Task: estimate the GAM result for CsRbHOCl [P1].
Answer: min. optical phonon freq. at Γ (imag. as negative) 35.19 cm^-1, mean clamped-ion dielectric constant 2.358 and directionally averaged long-wavelength refractive index 1.536

Q: What does DFT-HSE06 give for InMnSn [P4/nmm]?
A: The min. optical phonon freq. at Γ (imag. as negative) is 54.76 cm^-1.

Q: What does MACE-MPA-0 (machine-learned potential) give for CaCu2 [Imma]?
A: The min. optical phonon freq. at Γ (imag. as negative) is 91.95 cm^-1.

Q: What does DFT-r2SCAN give for Cd3SnS3Se [R3m]?
A: The min. optical phonon freq. at Γ (imag. as negative) is 47.96 cm^-1.

Q: What does DFT-HSE06 give for ω-Nb (+3% uniaxial deformation along [1-100])?
A: The min. optical phonon freq. at Γ (imag. as negative) is -160.7 cm^-1.

Q: What does DFT-HSE06 give for ZrNi2Ag3 [P6/mmm]?
A: The min. optical phonon freq. at Γ (imag. as negative) is -75.29 cm^-1.

Q: What does DFT-r2SCAN give for B2 CoFe [Pm-3m] ((110) in-plane biaxial strain of +2.4%, no out-of-plane cell relaxation)?
A: The min. optical phonon freq. at Γ (imag. as negative) is 248.8 cm^-1.

Q: What does DFT-r2SCAN give for SnSi5C6 [P3m1] ((0001) plane strained biaxially by -0.8%)?
A: The min. optical phonon freq. at Γ (imag. as negative) is 96.77 cm^-1, the κ_l,avg (300 K) is 164.2 W m-1 K-1, the lattice contribution to the thermal conductivity normal to the c axis at 300 K is 214.3 W m-1 K-1 and the mean phonon thermal conductivity κ_ph at 300 K, excluding phonon-isotope scattering is 205.6 W m-1 K-1.

Task: estimate the PET-OMAD-S (machine-learned potential) result for Ni6In5Sn [R32].
Answer: min. optical phonon freq. at Γ (imag. as negative) 56.53 cm^-1

Task: estimate the PET-OMat-S (machine-learned potential) result for Hg3MoN4 [Pmn21].
Answer: min. optical phonon freq. at Γ (imag. as negative) 23.03 cm^-1

Q: What does DFT-r2SCAN give for Sr2TaNbO7 [Cm] ((001) plane strained biaxially by -3%)?
A: The min. optical phonon freq. at Γ (imag. as negative) is 62.72 cm^-1, the mean clamped-ion dielectric constant is 3.194 and the directionally averaged long-wavelength refractive index is 1.787.

Q: What does HISS give for beta-WB?
A: The min. optical phonon freq. at Γ (imag. as negative) is 166.8 cm^-1.